CaNi₂Sn in P6₃/mmc by DFT (r2SCAN) -> optical absorption per unit volume of a small spherical particle in water between 400 and 700 nm 28 μm²/μm³, optical absorption per unit volume of a small spherical particle in water between 700 and 1350 nm 8.1 μm²/μm³
Ti₂AuGa in P4/mmm by DFT (r2SCAN) -> optical absorption per unit volume of a small spherical particle in water between 400 and 700 nm 16 μm²/μm³, optical absorption per unit volume of a small spherical particle in water between 700 and 1350 nm 5.9 μm²/μm³
Sc₄Ni₃Cu₂ in C2/m by DFT (r2SCAN) -> optical absorption per unit volume of a small spherical particle in water between 400 and 700 nm 19 μm²/μm³, optical absorption per unit volume of a small spherical particle in water between 700 and 1350 nm 6.6 μm²/μm³
CaAuIn4 in Cmcm by DFT (r2SCAN) -> optical absorption per unit volume of a small spherical particle in water between 400 and 700 nm 11 μm²/μm³, optical absorption per unit volume of a small spherical particle in water between 700 and 1350 nm 3.1 μm²/μm³
SrY₄In₅ in P4/mmm by DFT (r2SCAN) -> optical absorption per unit volume of a small spherical particle in water between 400 and 700 nm 16 μm²/μm³, optical absorption per unit volume of a small spherical particle in water between 700 and 1350 nm 4.5 μm²/μm³
CaGa₂Al₆ in P4/mmm by DFT (r2SCAN) -> optical absorption per unit volume of a small spherical particle in water between 400 and 700 nm 6.7 μm²/μm³, optical absorption per unit volume of a small spherical particle in water between 700 and 1350 nm 2.6 μm²/μm³
NbWIr₆ in P4/mmm by DFT (r2SCAN) -> optical absorption per unit volume of a small spherical particle in water between 400 and 700 nm 6.1 μm²/μm³, optical absorption per unit volume of a small spherical particle in water between 700 and 1350 nm 2.7 μm²/μm³
Nb₆RuZn in I4/mmm by DFT (r2SCAN) -> optical absorption per unit volume of a small spherical particle in water between 400 and 700 nm 11 μm²/μm³, optical absorption per unit volume of a small spherical particle in water between 700 and 1350 nm 3.3 μm²/μm³
Pd₂CuAu₃ in Cmmm by DFT (r2SCAN) -> optical absorption per unit volume of a small spherical particle in water between 400 and 700 nm 21 μm²/μm³, optical absorption per unit volume of a small spherical particle in water between 700 and 1350 nm 5.0 μm²/μm³
Ag₂BrF₂ in Immm by DFT (r2SCAN) -> optical absorption per unit volume of a small spherical particle in water between 400 and 700 nm 35 μm²/μm³, optical absorption per unit volume of a small spherical particle in water between 700 and 1350 nm 4.3 μm²/μm³
Ni₆Zn₅Al in P2/m by DFT (r2SCAN) -> optical absorption per unit volume of a small spherical particle in water between 400 and 700 nm 26 μm²/μm³, optical absorption per unit volume of a small spherical particle in water between 700 and 1350 nm 5.4 μm²/μm³
HfV₂H₄ in I4₁/a by DFT (r2SCAN) -> optical absorption per unit volume of a small spherical particle in water between 400 and 700 nm 15 μm²/μm³, optical absorption per unit volume of a small spherical particle in water between 700 and 1350 nm 4.6 μm²/μm³
TaNi₃Zn₂ in P4/mmm by DFT (r2SCAN) -> optical absorption per unit volume of a small spherical particle in water between 400 and 700 nm 19 μm²/μm³, optical absorption per unit volume of a small spherical particle in water between 700 and 1350 nm 4.9 μm²/μm³
Ti₅Nb₅Si₆ in Amm2 by DFT (r2SCAN) -> optical absorption per unit volume of a small spherical particle in water between 400 and 700 nm 13 μm²/μm³, optical absorption per unit volume of a small spherical particle in water between 700 and 1350 nm 4.6 μm²/μm³
SrAu₂Zn₅ in Immm by DFT (r2SCAN) -> optical absorption per unit volume of a small spherical particle in water between 400 and 700 nm 15 μm²/μm³, optical absorption per unit volume of a small spherical particle in water between 700 and 1350 nm 3.4 μm²/μm³
Sr₂Bi in I4/mmm by r2SCAN+rVV10 -> optical absorption per unit volume of a small spherical particle in water between 400 and 700 nm 8.4 μm²/μm³, optical absorption per unit volume of a small spherical particle in water between 700 and 1350 nm 2.7 μm²/μm³